Computed values

| formula | space group | case | method | remark | result |
|---|---|---|---|---|---|
| HfO2 | Pca21 | Ta on Hf's site next to Zr on Hf's site, charge 0, spin 1/2, about C1 symmetry, nucleus: O with 3 Hf at 2.03 to 2.14 Å, 3.47 Å from the atom with the most spin | r2SCAN on HSE06 geometries | the electron may be partly the host's own | quadrupole coupling eQVzz/h of ¹⁷O 1.70 MHz; net spin on the atom (in its Voronoi cell) 0.011 electrons |
| quartz-type GeO2 | - | Al-N pair (Al(Ge)–N(O)), charge 0, spin 1, about C1 symmetry, nucleus: O with 1 Al at 1.71 Å and 1 Ge at 1.72 Å, 2.76 Å from the atom with the most spin | r2SCAN on HSE06 geometries | - | quadrupole coupling eQVzz/h of ¹⁷O -5.54 MHz; net spin on the atom (in its Voronoi cell) 0.062 electrons |
| monoclinic ZrO2 | P21/c, #14 | C-Sc pair (C(O)–Sc(Zr)), charge +1, spin 1, on the O site with 3 Zr at a mean 2.09 Å, about C1 symmetry, nucleus: O with 3 Zr at 2.04 to 2.13 Å, 2.74 Å from the atom with the most spin | r2SCAN on HSE06 geometries | - | quadrupole coupling eQVzz/h of ¹⁷O -0.54 MHz; net spin on the atom (in its Voronoi cell) 0.047 electrons |
| cubic Y2O3 | Ia-3, #206 | Al-H pair (Al(Y)–H(i)), charge +2, spin 1/2, on the Y site with 6 O at a mean 2.28 Å, about C1 symmetry, nucleus: O with 4 Y at 2.23 to 2.38 Å, 2.75 Å from the atom with the most spin | DD-PBE0 on HSE06 geometries | the sign means little, as η is near 1 | quadrupole coupling eQVzz/h of ¹⁷O -1.04 MHz |
| hafnon (HfSiO4) | - | B-P pair (B(Si)–P(Si)), charge -1, spin 1/2, about C1 symmetry, nucleus: O with 1 P at 1.60 Å and 2 Hf at 2.21 to 2.27 Å, 1.6 Å from the atom with the most spin | r2SCAN on HSE06 geometries | this charge is never the stable one | quadrupole coupling eQVzz/h of ¹⁷O -5.79 MHz; net spin on the atom (in its Voronoi cell) 0.026 electrons |
| α-Al2O3 | R-3c, #167 | Hf-Zn pair (Hf(Al)–Zn(Al)), charge -1, spin 1/2, about C1 symmetry, nucleus: O with 3 Al at 1.82 to 1.94 Å and 1 Hf at 2.08 Å, 2.08 Å from the atom with the most spin | r2SCAN on HSE06 geometries | - | quadrupole coupling eQVzz/h of ¹⁷O -2.58 MHz; net spin on the atom (in its Voronoi cell) 0.070 electrons |
| rutile (TiO2) | - | substitutional Mn on the Ti site (Mn(Ti)), charge -1, spin 2, about D2h symmetry, nucleus: O with 3 Ti at 1.95 Å, 4.55 Å from the atom with the most spin, mean of 2 alike | r2SCAN on HSE06 geometries | - | quadrupole coupling eQVzz/h of ¹⁷O 1.13 MHz; net spin on the atom (in its Voronoi cell) 0.003 electrons |
| β-Ga2O3 | C2/m, #12 | Be-In pair (Be(Ga)–In(Ga)), charge +1, spin 1, on the Ga site with 4 O at a mean 1.84 Å and the Ga site with 6 O at a mean 2.00 Å, about C1 symmetry, nucleus: O with 3 Ga at 1.87 to 2.00 Å, 4.55 Å from the atom with the most spin | r2SCAN on HSE06 geometries | - | quadrupole coupling eQVzz/h of ¹⁷O 1.04 MHz; net spin on the atom (in its Voronoi cell) 0.249 electrons |
| HfZrO4 | Pc | F on O's site next to Ti on Hf's site, polar orthorhombic phase, Hf and Zr in alternate (001) planes, charge 0, spin 1/2, on the O site with 2 Hf and 1 Zr at a mean 2.11 Å, about C1 symmetry, nucleus: O with 1 Ti at 2.10 Å, 2 Zr at 2.12 to 2.25 Å and 1 Hf at 2.21 Å, 2.1 Å from the atom with the most spin | r2SCAN on HSE06 geometries | - | quadrupole coupling eQVzz/h of ¹⁷O -0.80 MHz; net spin on the atom (in its Voronoi cell) 0.017 electrons |
| rutile SnO2 | P42/mnm | Cd on Sn's site, charge 0, spin 1, about D2h symmetry, nucleus: O with 2 Sn at 2.04 Å and 1 Cd at 2.12 Å, 3.02 Å from the atom with the most spin, mean of 2 alike | r2SCAN on HSE06 geometries | - | quadrupole coupling eQVzz/h of ¹⁷O 7.91 MHz; net spin on the atom (in its Voronoi cell) 0.212 electrons |
| tetragonal SrTiO3 | I4/mcm, #140 | substitutional Pt on the Ti site (Pt(Ti)), charge -1, spin 1/2, about C1 symmetry, nucleus: O with 1 Ti at 1.81 Å, 1 Pt at 2.17 Å and 3 Sr at 2.53 to 2.91 Å, 2.17 Å from the atom with the most spin | r2SCAN on HSE06 geometries | some of the distortion may be the host's own | quadrupole coupling eQVzz/h of ¹⁷O -3.44 MHz; net spin on the atom (in its Voronoi cell) 0.111 electrons |
| hexagonal La2O3 | - | N-Zr pair (N(O)–Zr(La)), charge +1, spin 1/2, on the O site with 6 La at a mean 2.73 Å, about C1 symmetry, nucleus: O with 4 La at 2.36 to 2.50 Å, 4.87 Å from the atom with the most spin | r2SCAN on HSE06 geometries | this charge is never the stable one | quadrupole coupling eQVzz/h of ¹⁷O -0.67 MHz; net spin on the atom (in its Voronoi cell) 0.015 electrons |